- amorphous Al₂O₃ capacitor with TiN(001) electrodes and 5.2 excess O atoms per nm², Al atom (bonded to 5 O at 1.84 to 1.94 Å and 1 N at 2.11 Å; 2.0 Å into the amorphous Al2O3 from the electrode's outer plane) in a stack: LAK ΔSCF on r2SCAN geometries (remark: atoms' shifts narrowly missed their lab check; one small model of the interface; the stack has a lower, rebuilt form; the oxide's binding energies are probably too high) Al 2p core-level binding energy referenced to E_F and calibrated against one experimental peak 74.49 eV
- a-InGaZnO₄, O atom (bonded to 2 Ga and 2 Zn; 2.69 Å from the defect) at interstitial H (charge -1; as H on metal; nearest metals Ga at 1.6 Å, In at 2.5 Å, In at 2.8 Å, In at 3.1 Å and Ga at 3.2 Å): r2SCAN (remark: not checked against measurements; a learned potential made the glass; usually not the lowest form at this charge; without the cell's charged background, about 0.2 eV higher per unit of positive charge; with the core hole its sign may differ) O 1s binding energy shift in the initial-state approximation, relative to the O mean in the pristine film -0.39 eV, initial-state oxygen 1s core-electron binding energy minus that of the same atom without the defect -0.23 eV